Calculated properties

Formula	Functional	Remark	Result
C56B35N9 glass (ρ = 2.720 g/cm³)	r²SCAN+rVV10	a learned potential made the glass	tensile modulus 406 GPa; mean coordination number ⟨r⟩ 3.66; mean bond length 1.559 Å; per-atom formation energy 0.244 eV per atom; P 5.6 GPa
Se50Sb45Ag5 glass	r²SCAN+rVV10	a learned potential made the glass	density (d) 5.500 g/cm^3; tensile modulus 21.7 GPa; mean coordination number ⟨r⟩ 2.83; mean bond length 2.697 Å; per-atom formation energy -0.126 eV per atom